{"compound": "decomposition of the SiO adsorbate to O and Si adatoms on aluminum-terminated Al3Ta(110)", "method": "optB88-vdW//rev-vdW-DF2", "remark": "the same calculation in rev-vdW-DF2 missed its lab check", "energy barrier for the surface reaction from the adsorbed initial state [eV]": 0.06, "transition-state energy relative to the gas-phase reactant [eV]": -2.07}
{"compound": "Co(CO)2(NO) + Si2H6 → Co(SiH3)2(CO)2(NO) (gas phase, oxidative addition)", "method": "PW6B95-D3(BJ)//ωB97X-D3(BJ)", "remark": "the same calculation in ωB97M-V missed its lab check on transition metals' reaction enthalpies; spin-contaminated; the path may end in a higher isomer of the product", "enthalpy change of the reaction at 298 K [kJ/mol]": -67.9}
{"compound": "Ga-Zn-O in the amorphous phase (Ga:Zn at. ratio 1:2)", "system": "O atom (bonded to 1 Ga and 3 Zn; 3.58 Å from the defect) at interstitial H (charge -1; as a hydroxyl; nearest metals Zn at 2.5 Å, Zn at 2.7 Å, Zn at 2.8 Å, Ga at 2.9 Å and Ga at 3.0 Å)", "method": "HSE06 on r2SCAN geometries", "remark": "such values missed their lab check; a learned potential made the glass; it may ionize in a larger cell; metals trap two of the electrons, and in HSE06 such forms are almost never as stable as charge +1", "oxygen-17 quadrupolar coupling C_Q [MHz]": -1.87}
{"compound": "gaseous PdO⁺", "system": "quartet, cation of: palladium monoxide", "method": "ωB97X-D3(BJ)", "zero-point vibrational energy (ZPVE) [eV]": 0.040, "ωe [cm-1]": 646}
{"compound": "N on O's site in amorphous In-Ga-Zn oxide (In:Ga:Zn = 1:2:1)", "system": "at an O site originally bonded to Ga at 1.85 Å, Zn at 1.94 Å, In at 2.27 Å", "method": "DD-PBE0", "remark": "a learned potential made the glass; not checked against measurements, and a related check on crystals missed; one site in one model", "O vacancy filling energy relative to ½N2 (q = 0 empty, q = -1 filled, EF at the CBM, negative if exothermic) [eV]": -0.07, "O vacancy filling energy relative to ½N2 (q = +2 empty, q = -1 filled, EF at the CBM, negative if exothermic) [eV]": -2.08}
{"compound": "Nb on Mo's site beside an adatom of H in free-standing monolayer 2H-MoSe2", "method": "rev-vdW-DF2", "remark": "the same atoms are lower as another defect; not checked against measurements", "E_bind for neutral pair from neutral constituents (positive = bound) [eV]": 1.29}
{"compound": "unsupported 8-cation-layer (101) slab cleaved from ferroelectric o-Hf0.5Zr0.5O2 (Pca21)", "system": "polarization along the c axis, alternating Hf/Zr layers, coverage of 2 H2O per 37 Å² on each surface", "method": "r2SCAN on r2SCAN+rVV10 geometries", "remark": "not checked against measurements; it may have no barrier to the lower form; sensitive to the arrangement of H; only metastable", "electron potential energy in vacuum outside the positive polar surface minus that outside the negative one [eV]": -3.00}
{"compound": "gas-phase dissociative ionization e⁻ + TiCl(OMe) → TiCl + OCH3⁺ (rearranged) + 2 e⁻", "method": "r2SCAN-D4//ωB97X-D3(BJ)", "remark": "not checked against measurements", "0 K thermochemical limit for the reaction [eV]": 12.12}
{"compound": "glassy InGaZnO4", "system": "O atom (bonded to 2 In, 1 Ga and 1 Zn at 1.93 to 2.25 Å), pristine structure from quench run 4", "method": "r2SCAN with semicore states", "remark": "such values missed their lab check; a learned potential made the glass", "oxygen-17 quadrupolar coupling C_Q [MHz]": 2.31}
{"compound": "H-passivated Si(100)-2×1 with each dimer atom bonded to one H", "system": "reaction Si-H* + Hf(NEtMe)4 → Si-NEtMe* + HfH(NEtMe)3 (Hf(NEtMe)4 = tetrakis(ethylmethylamido)hafnium), cell footprint 1.18 nm²", "method": "optB88-vdW//r2SCAN+rVV10", "remark": "r2SCAN+rVV10 missed its lab check on barriers; a higher saddle may lie on the way; an unconfirmed saddle; crowded by its periodic images", "activation barrier relative to the adsorbed state [eV]": 0.99, "apparent activation energy relative to the separated reactants [eV]": -0.08}
{"compound": "gaseous IrOCl⁻", "system": "doublet, anion of: chlorooxoiridium", "method": "ωB97X-D3(BJ)", "remark": "a ground state's spin is unsure", "net atomic charge of iridium in the Hirshfeld scheme [e]": -0.25, "net atomic charge of oxygen in the Hirshfeld scheme [e]": -0.39, "net atomic charge of chlorine in the Hirshfeld scheme [e]": -0.37, "unpaired spin population on iridium from Hirshfeld analysis": 0.65, "unpaired spin population on oxygen from Hirshfeld analysis": 0.28, "unpaired spin population on chlorine from Hirshfeld analysis": 0.07}
{"compound": "Cu2O(100) model of the Cu native oxide, with 5.6 bridging OH sites per nm²", "system": "reaction [C4H9S]* + MoCl5 → Cl* + [C4H9S]MoCl4 at a full inhibitor layer of butanethiol (bound by BuSH + OH* → C4H9S* + H2O; 5.6 per nm²), less one molecule per cell,, cell footprint 1.43 nm²", "method": "optB88-vdW//r2SCAN+rVV10", "remark": "not checked against measurements; from a constrained structure, not a true saddle; the products lie above the transition state", "apparent activation energy relative to the separated reactants [eV]": 0.15}
{"compound": "Ga-Zn-O in the amorphous phase (Ga:Zn at. ratio 1:1)", "system": "O atom (neighbours Ga at 1.90 Å (which has 4 O), Zn at 1.97 Å (3 O), Zn at 2.05 Å (4 O), Zn at 2.13 Å (4 O); 3.48 Å from the defect) at interstitial H (charge -1; as H on metal; nearest metals Zn at 1.7 Å, Zn at 1.9 Å, Zn at 2.3 Å, Zn at 2.8 Å and Zn at 3.0 Å)", "method": "HSE06 ΔSCF on r2SCAN geometries", "remark": "not checked against measurements; a learned potential made the glass; usually not the lowest form at this charge; includes a lasting rearrangement of the glass; without the cell's charged background, about 0.2 eV higher per unit of positive charge", "O 1s BE shift vs. mean O BE of the defect-free film [eV]": 0.25}
{"compound": "fluorine incorporated in place of oxygen in the amorphous Ga2O3 network", "system": "O site originally coordinated by three Ga atoms at 1.90, 1.90 and 1.98 Å", "method": "HSE06 (relaxed in HSE06)", "remark": "a learned potential made the glass; not checked against measurements; one site in one model", "(+/-) level's depth below the conduction band minimum [eV]": 0.06}
{"compound": "ferromagnetic Ni(100) slab with one P-for-Ni substitution 3.4 Å below the surface", "method": "r2SCAN+rVV10 on rescaled rev-vdW-DF2 geometries", "remark": "the same calculation in rev-vdW-DF2 missed its lab check on pure metals", "reaction energy for substituting P for Ni, consuming PH3(g) and releasing 3/2 H2(g) and ferromagnetic Ni(s) [eV]": -1.07, "segregation energy E_seg with respect to the same type of site at a depth of 5.2 Å (negative if this site is favoured) [eV]": 0.05}
{"compound": "gaseous Si(NMe2)(OH)", "system": "name: (dimethylamido)(hydroxo)silicon", "method": "binary-encounter-Bethe (BEB) theory on Hartree-Fock orbitals with an ωB97M-V threshold", "remark": "not checked against measurements", "total electron-impact ionization cross section at 10 eV [Å²]": 0.279, "total electron-impact ionization cross section at 12 eV [Å²]": 0.972, "total electron-impact ionization cross section at 15 eV [Å²]": 2.03, "total electron-impact ionization cross section at 20 eV [Å²]": 4.55, "total electron-impact ionization cross section at 30 eV [Å²]": 8.45, "total electron-impact ionization cross section at 50 eV [Å²]": 11.7}
{"compound": "Al_Hf + V_O complex at the (010)-plane 180° domain wall in Pca2₁ orthorhombic HfO2", "system": "tetragonal mode preserved across the wall, polar layers in registry, charge state +1, defect pair at (0, 0, 0) and (0.25, -0.25, -0.25) in the nonpolar parent cell, 3-fold coordinated O site, one pair per 53 Å² of wall, wall motion with O remaining inside its cation tetrahedron", "method": "r2SCAN+rVV10", "remark": "not checked against measurements; uncorrected for its images' field, which can attract the wall", "activation energy of the single wall step that crosses the defect, taken in the easier direction [eV]": 0.048, "harder-direction activation barrier for a domain-wall step across the defect [eV]": 0.128, "overall energy barrier for the domain wall to pass the defect, easier direction [eV]": 0.604, "highest overall energy barrier for domain-wall motion past the defect in the harder direction [eV]": 0.661}
{"compound": "Al-doped Ge (Fd-3m, 3.12 at.% substitutional Al, 1.4×10²¹ cm⁻³)", "system": "neutral dopants in a periodic supercell, undoped r2SCAN lattice parameters, without SOC, CBM taken at L", "method": "TASK on r2SCAN geometries", "remark": "the same calculation in HSE06 missed its lab check; the band edge that is followed isn't the host's outermost in this method", "calculated doping-induced change in the separation of the host-like conduction and valence band edges [eV]": 0.004}
{"compound": "wurtzite AlN carrying Zn on the cation sublattice at 2.08% site occupancy and O on the anion sublattice at 2.08% site occupancy", "system": "cell and ions relaxed to zero stress, single Al47ZnN47O SQS cell", "method": "DFT-PBEsol", "remark": "not checked against measurements", "unit-cell dimension a [Å]": 3.115, "lattice constant c [Å]": 4.988}
{"compound": "bond cleavage in CHC(CH)CH* yielding CHCCH* and CH* on a hexagonal MoSi2(10-11) surface terminated by Si atoms", "method": "rev-vdW-DF2", "remark": "not checked against measurements", "ΔE of reaction with adsorbates at infinite separation [eV]": 0.02}
{"compound": "reaction of surface-bound Si2H6 with one iodine adatom to yield SiH3SiH2 and HI, both adsorbed, on the Si-terminated (210) face of TiSi (b axis shortest, a axis longest)", "method": "harmonic transition-state theory on RPBE//rev-vdW-DF2", "remark": "the barrier may be far too high, as the path may not begin at the reactant's lowest pose; only an estimate, as no saddle converged", "300 °C reverse rate constant per site at unit coverages, log10(k/s⁻¹)": 3.1}
{"compound": "In-Ga-O in the amorphous phase (In:Ga at. ratio 1:1)", "system": "In atom (bonded to 5 O and 1 H; to 6 O without the defect; 1.96 Å from the defect) at interstitial H (charge -1; as H on metal; nearest metals In at 1.9 Å, In at 2.0 Å, Ga at 2.6 Å, In at 2.9 Å and Ga at 3.4 Å)", "method": "DFT (r2SCAN)", "remark": "such values missed their lab check, which had only other elements; a learned potential made the glass; usually not the lowest form at this charge; includes a lasting rearrangement of the glass", "quadrupole coupling constant C_Q of ¹¹⁵In [MHz]": 137, "EFG tensor asymmetry": 0.33}
{"compound": "[Co(HPO4)(H2O)5]⁰(aq)", "system": "octahedral, quartet, ligand bound by 1 phosphoryl O, protonated at phosphoryl O; ligand, in any protonation state: phosphate", "method": "ωB97M-V/SMD//B3LYP-D4 with no outer waters", "remark": "a structure keeps a stray imaginary mode", "HOMO eigenvalue [eV]": -9.584, "lowest unoccupied molecular orbital (LUMO) energy (state may be diffuse) [eV]": 0.520, "continuum-model energy of solvation [kJ/mol]": -321.9, "total dipole moment [D]": 24.46}
{"compound": "a-Al2O3 (7.2 OH/nm²)", "system": "tricarbonyl(cycloheptatriene)molybdenum adsorbed on a full inhibitor layer of acetylacetone (enol) (bound by Hacac + OH* → C5H7O2* + H2O; 3.6 per nm²), surface cell area 1.11 nm², p = 10 Pa", "method": "transition-state theory on r2SCAN+rVV10", "remark": "not checked against measurements; one patch of a glass that a learned potential made; the slab has a lower form; with estimated vibrations", "log10(equilibrium coverage) of the molecularly adsorbed species at 250 °C, as a fraction of sites and with reactions neglected": -8.2}
{"compound": "polar orthorhombic HfO2 with Ce substituting for 6.25% of the cations", "system": "(111)-oriented film, ε = +1% (biaxial), one Hf30Ce2O64 special quasirandom structure, monodomain, x1 along the long cell axis, x3 along P referenced to fluorite", "method": "DFT (LDA)", "remark": "not checked against measurements", "substrate-clamped piezoelectric constant d33,f in the out-of-plane direction [pm/V]": -1.41}
{"compound": "reaction Ru(CH2CHCH2)2(cod)* + O* → Ru(cyclo[CCH2CH2CHCHCH2CH2CH])(CH2CHCH2)2* + OH* on Ru(0001)", "system": "cod: 1,5-cyclooctadiene", "method": "harmonic transition-state theory on RPBE//rev-vdW-DF2", "200 °C forward rate constant per site at unit coverages, log10(k/s⁻¹)": -5.3, "300 °C forward rate constant per site at unit coverages, log10(k/s⁻¹)": -2.1, "400 °C forward rate constant per site at unit coverages, log10(k/s⁻¹)": 0.1, "300 °C reverse rate constant per site at unit coverages, log10(k/s⁻¹)": -6.1}
{"compound": "In-Ga-Zn oxide (amorphous, 4:1:1 metal atomic ratio)", "system": "O atom (bonded to 3 In; 2.53 Å from the defect) at interstitial H (charge -1; as H on metal; nearest metals In at 1.9 Å, In at 2.2 Å, In at 2.5 Å, In at 2.6 Å and Zn at 3.2 Å)", "method": "DFT (r2SCAN)", "remark": "not checked against measurements; a learned potential made the glass; usually not the lowest form at this charge; includes a lasting rearrangement of the glass; without the cell's charged background, about 0.2 eV higher per unit of positive charge; with the core hole its sign may differ", "initial-state ΔBE(O 1s) vs. the O mean in the defect-free film [eV]": -0.28, "defect-induced initial-state shift in the O 1s binding energy of the same atom [eV]": -0.02}
{"compound": "SiCl2N(C(CH3)(NCH(CH3)2))(CH(CH3)2)* on Co/Si-terminated CoSi2(110)", "method": "RPBE//rev-vdW-DF2", "remark": "the same calculation in rev-vdW-DF2 missed its lab check", "formation energy with gas-phase CH4, NH3, SiH4, HCl and H2 molecules as reference [eV]": 7.55}
{"compound": "the intermediate in the aqueous cleavage of the Sn-O bond of Sn(CH3)(OH)2-OSn(OH)2CH3 (a cluster model of a tin-oxo resist) by F⁻", "system": "3 further explicit waters, etchant at 1 mol/L, a path on which the metal first binds the new group; at this point: with the bond whole and a new group other than water on the metal", "method": "B3LYP-D4/C-PCM", "Sn–O distance to the leaving group [Å]": 2.180, "new Sn–F bond length [Å]": 2.068, "angle between the newly formed bond and the leaving-group bond [deg]": 167}
{"compound": "amorphous SiO2 with 4.1 Si-CH3 per nm²", "system": "reaction aniline → NHPh* + H* (by N-H scission, opening one of the surface's Si-O bonds), 1.45 nm² cell", "method": "HSE06-D3(BJ)//r2SCAN+rVV10", "remark": "not checked against measurements; may include the release of crowding strain; one patch of a glass that a learned potential made; the slab may have a lower form", "ΔE_rxn (separated reactants → adsorbed products) [eV]": -0.54}
{"compound": "bare W(110) slab", "system": "acetic acid adsorbed, surface cell area 1.13 nm², p = 10 Pa", "method": "transition-state theory on optB88-vdW//r2SCAN+rVV10", "remark": "not checked against measurements; the adsorbed molecule has a nearly broken bond", "log10(equilibrium coverage) of the molecularly adsorbed species at 250 °C, as a fraction of sites and with reactions neglected": 0.0}
{"compound": "polar orthorhombic (Pca21) Hf0.5Zr0.5O2", "system": "(111) film at -2% biaxial strain, one quasi-random Hf16Zr16O64 cell, uniform polarization reversal with oxygen crossing the cation planes, through Pbcm", "method": "r2SCAN+rVV10", "average anion displacement during polarization switching, measured against the cations [Å]": 0.656, "effective anion charge averaged over the switching path [e]": -2.03}